DFT results

atomic H adsorbed on Ir(211) precovered with 12.8 F per nm², 1.09 nm² cell | rev-vdW-DF2 | shortest bond from adsorbate H to surface Ir 1.71 Å